When a sheet of palladium(II) chloride is calculated with HSE, the IP is 7.64 eV.
When neutral Ta on the Ni site (TaNi) in Ni3Ta (space group P63/mmc, no. 194) (periodic cell with 24 atoms) is calculated with r²SCAN, the electronic density of states near the Fermi level (within about 0.4 eV) is 0.583 states/eV per atom.
We ran r²SCAN on a Cl6CsSnY(11-20) slab (space group P312, no. 149) (7.2 Å thin film) (remark: doubtful: it includes the strain energy of another functional's geometry) and found that its surface energy is 0.13 J/m^2.
When the neutral P self-interstitial (P_i) in AlGaInP3 (space group P1, no. 1) (periodic cell with 24 atoms) is calculated with HSE, the theoretical width of the largest electronic gap close to EF is 0.811 eV and the theoretical ε(lowest unoccupied) − ε(highest occupied) is 0.000 eV.